DFT results

[HSE06] Ga1 Lu3 O6 [Cmc2₁]: calculated electronic band gap = 5.1 eV
[r²SCAN] Cu3 Nb2 O8 [P1̄]: mean discharge potential against lithium with a lower cut-off of 0.05 V = 1.31 V, specific capacity for lithium down to 0.05 V = 930 mAh/g, ΔV/V (Li half-cell, discharged to 0.05 V) = 91 %
[PBE] Au1 F4 Na1 [I4/mcm]: formation energy = -1.7 eV per atom
[r2SCAN+U+rVV10] Cl8 Fe3 O2 Tl3 [Fmm2]: formation energy = -1.2 eV per atom